Calculated properties

## intermetallic Sc4Ru3Ga (space group R-3m), (10-10) slab, slab thickness = 5.2 Å
WC results
work function: 3.10 eV

## LiNbO3-type MgTiO3 (space group R3c)
LDA+U results
calculated widest gap near the Fermi level: 3.736 eV
calculated gap between filled and empty levels: 3.736 eV
experimental value: MgTiO3 (geikielite, R-3): band gap 3.7 eV

## SnGeS2Se2 (space group P21/m), Ga replacing Sn (GaSn), on 1 of 4 sublattice sites
r2SCAN+rVV10 results
lattice constant a: 6.227 Å
lattice constant b: 3.579 Å
lattice constant c: 12.18 Å
mean distance from the doped site to its 6 nearest neighbours: 2.551 Å
change in volume per atom: -1.856 %

## SrSnO3 (space group Imma), S substituting for O (3-fold site), 2.78% S
HSE06 results
lattice constant a: 5.713 Å
lattice constant b: 8.196 Å
lattice constant c: 5.758 Å
mean distance from the doped site to its 2 nearest neighbours: 2.358 Å
change in volume per atom: 2.147 %

## intermetallic Ni4CuAl5 (space group P4/mmm)
BEEF-vdW results
density of states within about 0.2 eV of the Fermi level: 0.366 states/eV per atom

## RbAg3Se2 (space group P-3m1)
vdW-DF results
remark: doubtful: it relaxed to a cell whose proportions differ from the given one's by over 8%
formation energy: -0.47 eV per atom

## intermetallic Ca2Ta2Ni11Pd (space group I4/mmm)
r2SCAN results
volume: 13.2 Å³ per atom

## Zn8S3Se5 (space group R3m), neutral Se vacancy (VSe) (site 4 of 5), periodic cell with 48 atoms
PBEsol results
calculated widest gap near the Fermi level: 1.297 eV
calculated gap between filled and empty levels: 1.297 eV

## Pd5CdP (space group P4/mmm)
HSE06 results
density of states within about 0.4 eV of the Fermi level: 0.257 states/eV per atom

## lanthanum rhodium gallium silicide (La3Rh18Ga2Si10) (space group C2), dopants on nearby sites
PET-MAD-S 1.6 (machine-learned potential) results
interaction energy of the pair (negative for attraction): 0.000 eV

## beryllium mercury zinc telluride (BeHgZnTe3) (space group Imm2), (010) slab, slab thickness = 6.4 Å
HSE06 results
calculated smallest direct gap: 1.858 eV

## intermetallic Hf5Ru4In (space group P4/mmm)
HISS results
calculated band gap: 0.00 eV

## TaSiP (space group P4/nmm), (100) slab, slab thickness = 6.8 Å
PBEsol results
work function: 4.73 eV

## intermetallic ScZrGa4 (space group F-43m), W replacing Zr (WZr), on 1 of 4 sublattice sites
r2SCAN+D3(BJ) results
density of states within about 0.4 eV of the Fermi level: 0.338 states/eV per atom

## intermetallic Mg2RuGa3 (space group R-3m)
r2SCAN results
lattice constant a: 5.235 Å
lattice constant c: 12.43 Å

## Ca2GeS4 (space group P21), N replacing S (NS) (site 3 of 4), on 1 of 16 sublattice sites
HISS results
calculated widest gap near the Fermi level: 3.230 eV
calculated gap between filled and empty levels: 3.230 eV
net spin moment of the cell: 1 μB
largest spin moment on one atom: 0.655 μB

## intermetallic Zr2IrZn (space group P21/m), (010) slab, slab thickness = 8.6 Å
SG4 results
remark: doubtful: it includes the strain energy of another functional's geometry
surface energy: 2.01 J/m²

## barium carbide (BaC2) (space group C2/c), (010) slab, slab thickness = 9.4 Å
PBEsol results
ionization energy: 3.94 eV

## Ba2AlGa3Se8 (space group Pm)
r2SCAN results
electron effective mass: 0.43 electron masses

## In3GaP2Sb2 (space group P1), Zn replacing Ga (ZnGa), on 1 of 4 sublattice sites
PBEsol results
substitution energy: 0.30 eV

## intermetallic Ba6Mg2In (space group Fmmm), (100) slab, slab thickness = 9.1 Å
r2SCAN results
density of states within about 0.2 eV of the Fermi level: 0.990 states/eV per atom

## intermetallic BaMg6Ag4 (space group P-6m2)
PET-OMAD-S (machine-learned potential) results
volume: 22.2 Å³ per atom

## ScWN3 (space group P21/m)
PBEsol results
volume: 13.7 Å³ per atom

## Cd4ZnSTe4 (space group Imm2), (100) surface, 8.9 Å film
PBEsol results
remark: doubtful: the cells may differ in a second way, such as a distortion that only some of them made, so their differences needn't come from the stated change
distance between the film's outermost nuclei: 8.081 Å

## chalcopyrite CdGeAs2 (space group I-42d), Pt replacing Ge (PtGe), on 1 of 8 sublattice sites
r2SCAN results
substitution energy: 0.89 eV

## In7As3Sb4 (space group C2/m)
r2SCAN results
lattice constant a: 13.75 Å
lattice constant b: 4.145 Å
lattice constant c: 12.79 Å

## strontium zinc fluoride (SrZn2F6) (space group P-31m), (11-20) slab, slab thickness = 5.3 Å
r2SCAN+D3(BJ)-ATM results
calculated band gap: 5.41 eV

## perovskite YGaO3 (space group Pnma)
PBEsol results
formation energy: -2.85 eV per atom

## Mg4SnSb (space group P4/mmm)
PBEsol results
remark: without LO-TO splitting
highest zone-center phonon: 233 cm⁻¹

## Ga7PAs6 (space group R3m)
r2SCAN results
lattice constant a: 3.986 Å
lattice constant c: 68.35 Å

## Pb3Cd5S6Te2 (space group Cm), neutral Cd vacancy (VCd) (site 4 of 5), 32-atom supercell, elemental reference states
LDA results
remark: doubtful: it includes the strain energy of another functional's geometry
formation energy: 1.69 eV

## intermetallic Cs2Rb2HgBi2 (space group R-3m), (11-20) slab, slab thickness = 9.5 Å
PBEsol results
surface energy: 0.21 J/m²